LDA run on Pt₂YLa (space group Amm2) finished: atomic volume = 22.3 Å³ per atom
PBEsol run on ordered Ba₀.₂₅Ca₀.₇₅O (space group P4/mmm) finished: stiffness matrix element C13 = 52.89 GPa, stiffness matrix element C33 = 177.4 GPa, stiffness matrix element C44 = 51.99 GPa, Poisson's ratio (Voigt–Reuss–Hill average) = 0.254, longitudinal sound velocity v_l (polycrystalline) = 6.332 km/s, aggregate shear-wave velocity V_S = 3.634 km/s
PET-OMat-S (machine-learned potential) run on Sn3Si6C (space group Imm2) finished: lowest optical-branch frequency at the BZ center (negative for an imaginary mode) = 56.50 cm⁻¹
PET-OMat-S (machine-learned potential) run on ordered ZnTe₀.₅S₀.₅ (space group Pmc2₁) finished: atomic volume = 24.6 Å³ per atom
PBEsol run on TiSr₂O₃F₂ (space group P4/nmm) finished: calculated lowest direct bandgap = 3.035 eV
r2SCAN+D4+SOC run on AgSbS (space group C2/m) finished: ΔH_f = -0.09 eV per atom
r2SCAN+D3(BJ) run on Ag2ThBr6 (space group P-31m) (remark: without LO-TO splitting) finished: highest optical phonon frequency at Γ = 181 cm⁻¹
PBEsol run on ZrRb₂F₄Cl₂ (space group C2/m) finished: lowest optical-branch frequency at the BZ center (negative for an imaginary mode) = 31.86 cm⁻¹, average high-frequency dielectric constant = 2.447, zero-frequency electronic refractive index (directional average) = 1.564
PBEsol run on BiLiTe₂ (space group R3̄m) finished: ΔH_f = -0.52 eV per atom
PET-OMat-S (machine-learned potential) run on Au₂Na₄PAs (space group Amm2) finished: lowest optical-branch frequency at the BZ center (negative for an imaginary mode) = 38.78 cm⁻¹
HSE06 run on ordered In₀.₅Ga₀.₅Sb (space group P4/nmm) finished: ΔH_f = 0.02 eV per atom
r2SCAN+D3(BJ)-ATM run on HfMgGeO₅ (space group Cmc2₁) finished: maximum phonon frequency at Γ (simulation cell) = 784.2 cm⁻¹
r2SCAN run on PdNiCo₄Y₆ (space group I4/mmm) finished: cell length a = 4.825 Å, lattice constant c = 20.36 Å, density = 6.545 g/cm3, mean NN distance = 2.929 Å, d_min(Pd–first shell) = 2.972 Å, maximum first-shell Pd–neighbour separation r_max = 2.972 Å
r2SCAN run on Al₆RhNi₃ (space group Amm2) finished: atomic volume = 12.8 Å³ per atom
PBEsol run on beta-MoGe2 (space group I4/mmm), -1.6% uniaxial strain along [001] finished: lowest optical-branch frequency at the BZ center (negative for an imaginary mode) = 194.1 cm⁻¹
SCAN run on La3CoSb (space group Pm-3m) finished: average DOS within approximately ±0.2 eV of the Fermi level = 0.803 states/eV per atom
PBEsol run on AlGa₃As₂Sb₂ (space group R3m), uniaxial strain ε = -2% along [11̄00] finished: atomic volume = 25.5 Å³ per atom
PBE0-1/3 run on KLi4NBr2 (space group R-3m) finished: calculated energy band gap = 3.41 eV
HSE06 run on RbNaSe (space group P4/nmm) finished: calculated energy band gap = 2.92 eV
MACE-MPA-0 (machine-learned potential) run on ZnHg₄SSe₄ (space group R3m), constrained to the Cd₄ZnSSe₄ lattice finished: lowest optical-branch frequency at the BZ center (negative for an imaginary mode) = 15.62 cm⁻¹
HSE06 run on Sc₂GeSb (space group R3̄m), constrained to the Sc₂SnSb lattice finished: calculated energy band gap = 0.00 eV
HSE06 run on Pt₂PdFe (space group P4/mmm) finished: average DOS within approximately ±0.4 eV of the Fermi level = 0.401 states/eV per atom, spin polarisation in the vicinity of the Fermi level = -30.44 %, largest single-site spin moment (m_max) = 3.836 μ_B, ΔH_mix relative to FePt₃ (Pm3̄m) and FePd₃ (Pm3̄m) = -4.200 meV/atom
HSE06 run on Zn₃SnSe₃Te (space group P3m1) finished: calculated energy band gap = 0.98 eV
Stillinger-Weber (force field) run on Zn₈S₆TeSe (space group Pm) finished: lowest optical-branch frequency at the BZ center (negative for an imaginary mode) = 82.74 cm⁻¹